Simulation summary

* Lu1 Te3 Y1 [C2]: r2SCAN+rVV10 electrons per atom (filled shells, Lu 5d) 2.0, electrons per atom (filled shells, Lu 4f) 14, band centre from the valence band top (filled shells, Lu 4f) -5.10 eV, electrons per atom (filled shells, Y 4d) 1.9, electrons per atom (filled shells, Te 5s) 1.7, band centre from the valence band top (filled shells, Te 5s) -10.63 eV
* K1 Li1 O7 P2 Zn1 [Pmc2<sub>1</sub>]: HSE06 theoretical least direct gap 6.42 eV, theoretical band gap with spin-orbit coupling 6.34 eV
* Sc6MgSb2 [P-62m]: r²SCAN states at Fermi level with spin-orbit coupling 0.74 per eV per atom
* Rb3Bi2Cl6F3 [P-3m1]: r2SCAN shifted to the HSE06 gap with spin–orbit coupling refractive index at 589 nm (across c) 1.89, refractive index at 589 nm (along c) 1.87